compound	symmetry	system	theory	remark	result
tetragonal NiPt₂Fe	No. 123	(001) in-plane biaxial strain of +1%	r²SCAN	-	lowest optical-branch frequency at the BZ center (negative for an imaginary mode) 102.4 cm-1
orthorhombic Rh₂YB₂	No. 70	-	HSE	doubtful: it includes the strain energy of another functional's geometry	E_f -0.85 eV/atom